- β-Si3N4(0001) with 6.0 NH2 and 6.0 NH per nm², N atom (in Cl5H5HfN3Si2; bonded to 2 H, Si and Hf; donating an H bond to Cl) of the adsorbed product of the step Hf-N-H* + Si2Cl6 → Hf-N-Si(SiCl3)Cl2* + HCl (earlier: HfCl4 binds at N-H and loses Cl as HCl, then NH3 replaces the grafted group's Cl with NH2, releasing HCl (three times); SiCl3 = trichlorosilyl), coverage 0.67 per nm²: r²SCAN ΔSCF on r²SCAN+rVV10 geometries (remark: its lab check passed, but had no case like this; the product may have lower forms) N 1s core ionization energy (relative to the vacuum level of the surface with no adsorbate, calibrated using one experimental peak) 402.04 eV, N 1s binding energy shift relative to the substrate peak 1.62 eV, initial-state term of ΔEB(N 1s) relative to the substrate line 0.89 eV, final-state contribution to the N 1s core-level shift relative to the substrate peak 0.73 eV
- SiO2 layer on the 4H-SiC(11-20) surface, O atom (bonded to 3 Si at 1.75 to 1.85 Å; 4.2 Å from the defect's centre; 0.6 Å into the amorphous SiO2 from the interface) at an O vacancy (charge +2; 1.7 Å into the amorphous SiO2 from the interface) in a stack: HSE06 ΔSCF (remark: atoms' shifts narrowly missed their lab check; one small model of the interface; a bond of the stack has broken) O 1s chemical shift from the average binding energy in the bulk-like region of the amorphous SiO2 in the absence of the defect 1.84 eV